Simulation summary

Compound; Symmetry; Theory; Magnetic moment per atom [Bohr magnetons per atom]
Tl3Fe3V2O11; P1; r2SCAN meta-GGA; 0.26